PET-OMat-S (machine-learned potential) gives In1 Sc1 Y1 Zn1 (P4<sub>2</sub>/mmc) a B<sub>0</sub> of 63 GPa.